optPBE-vdW run on Zn8Pt (I4/mmm, tetragonal), fixed PtAu8 cell finished: density of states N(E) averaged over approximately E_F ± 0.2 eV = 0.362 states/eV per atom
DFT (r2SCAN) run on FeSr2BaO5 (Immm, orthorhombic), AFM, alternating (001) planes finished: average volume per atom = 14.6 Å³/atom
MACE-MPA-0 (machine-learned potential) run on Nb4CO2N (P4/mmm, tetragonal) (remark: doubtful: it relaxed to a cell whose proportions differ from the given one's by over 8%; without LO-TO splitting) finished: maximum zone-center phonon frequency (no LO-TO splitting) = 476 cm⁻¹
PET-OMat-S+D3(BJ) (machine-learned potential) run on argon (Fm-3m, cubic), external pressure of 4.5 GPa finished: average volume per atom = 29.4 Å³/atom
revTPSS run on FeBiTe (P21/c), on the lattice of FeSbTe finished: computed VBM–CBM gap = 0.32 eV
hybrid DFT (HSE06) run on KYIn2I6 (R3) (remark: doubtful) finished: electron effective mass m* = 1.62 m_0
hybrid DFT (HSE06) run on lead oxalate (C2/c, monoclinic), -0.8% biaxial strain parallel to (010) finished: computed E_g (direct) = 4.216 eV
hybrid DFT (HSE06) run on Pb2SnRh6Ti3 (Immm, orthorhombic) finished: ΔH_f = -0.78 eV per atom
rev-vdW-DF2 run on HfSnPtSe6 (R3), at 4 GPa finished: average volume per atom = 22.4 Å³/atom
r²SCAN0 run on AlGeTaO6 (P42nm), +3% uniaxial strain along [001], other dimensions held finished: computed E_g (direct) = 4.684 eV
mBEEF run on B4NP2Sb (P3m1, trigonal) finished: average volume per atom = 11.8 Å³/atom
DFT (r2SCAN) run on Ga2Ni4GdLa (P-6m2, hexagonal), external pressure of 12 GPa finished: magnetic moment = 0.89 μB/atom
DFT-PBEsol run on Pd7Ti (P-6m2, hexagonal) finished: C33 = 338.0 GPa, C44 = 45.88 GPa, ν (Hill average) = 0.366, longitudinal wave velocity of the polycrystalline aggregate = 5.013 km s⁻¹, S-wave velocity of the polycrystalline material = 2.303 km s⁻¹, Θ_D (elastic) = 316.5 K
MACE-MPA-0 (machine-learned potential) run on Th3P4-type La3S4 finished: ΔH_f = -2.21 eV per atom; vs experimental value: formation enthalpy = -401 kcal/mol (298 K)
DFT (r2SCAN) run on Fe3Cr5Mn3Si5 (R3m, rhombohedral), +1.5% biaxial strain parallel to (0001) (remark: doubtful) finished: strain along the (0001) plane normal = -0.597 %
r²SCAN+rVV10 run on Co4Nb3Ge2Si2 (Immm, orthorhombic) finished: ΔH_f = -0.49 eV per atom
DFT (r2SCAN) run on AlFeCu2O4 (P-3m1, trigonal) finished: maximum atom-resolved spin moment = 4.071 Bohr magnetons
DFT-PBEsol run on iron tetraboride (Pnnm, orthorhombic), +3% strain along [010], no Poisson relaxation finished: density of states N(E) averaged over approximately E_F ± 0.2 eV = 0.352 states/eV per atom, strain energy per atom = 13.91 meV/atom, axial stress under uniaxial loading (tensile positive) = 20.79 GPa
DFT (r2SCAN) run on PbSrPBr (R3m), on the lattice of BaSrPBr finished: B_0 = 15 GPa
WC run on PtSn3S7Te (R3m, rhombohedral) (remark: doubtful) finished: electron effective mass m* = 0.80 m_0
DFT-PBEsol run on Ni4PdMn3 (I4/mmm, tetragonal) finished: average volume per atom = 11.2 Å³/atom
DFT (r2SCAN) run on Zr2LaNaO6 (P4/mmm, tetragonal) (remark: doubtful) finished: harmonic mean of the directional hole effective masses = 1.448 m_0
DFT-PBEsol run on Ir2SrSiGe (I4mm, tetragonal) finished: average volume per atom = 18.0 Å³/atom
DFT (r2SCAN) run on MgTlSbBr6 (P-31c, trigonal) finished: harmonic mean of the directional hole effective masses = 1.044 m_0, ΔE vs. P312 order = -0.027 meV/atom
HSE12s run on SnCd2La5 (I4/mcm, tetragonal), -3.6% biaxial strain parallel to (001) finished: average volume per atom = 33.1 Å³/atom
GW (G0W0@r²SCAN) run on gold trichloride (P2_1/c, monoclinic), +2.25% biaxial strain parallel to (001) finished: optical absorption threshold at 10 per micron = 3.566 eV, spectral reflectance at 589 nm = 13.26 %, RI at 589 nm = 2.145, imaginary refractive index (589 nm) = 0.000, RI at 193 nm = 1.507, imaginary refractive index (193 nm) = 1.301
DFT (r2SCAN) run on Ti2ScBaO6 (P4/mmm, tetragonal) finished: magnetic moment = 0.05 μB/atom
rev-vdW-DF2 run on ZrMo2C2 (Immm) finished: density of states N(E) averaged over approximately E_F ± 0.2 eV = 0.570 states/eV per atom
r²SCAN+rVV10 run on Ni2Te (Cmcm, orthorhombic) finished: D_calc = 7.856 g/cm^3, average nearest-neighbor distance = 2.459 Å, a-axis lattice constant = 3.600 Å, unit-cell edge length b = 15.81 Å, c = 3.639 Å, ⟨d⟩ from the Te site to its 4 NNs = 2.469 Å
DFT-PBEsol run on SnPb4S2Se3 (R-3m, rhombohedral), +2% biaxial strain parallel to (0001), zero out-of-plane strain finished: strain energy per atom = 7.821 meV/atom, average in-plane stress (tensile positive) = 2.291 GPa
MACE-MPA-0 (machine-learned potential) run on CrFe2ZnO6 (R3, rhombohedral) finished: polycrystalline shear modulus in the Voigt-Reuss-Hill approximation = 51.66 GPa, VRH-averaged elastic modulus E = 137.8 GPa, C11 = 229.5 GPa, C12 = 110.4 GPa, C13 = 84.36 GPa, C33 = 227.4 GPa
PET-OMat-S (machine-learned potential) run on Co3Mn (P-6m2, hexagonal) (remark: without LO-TO splitting) finished: maximum zone-center phonon frequency (no LO-TO splitting) = 261 cm⁻¹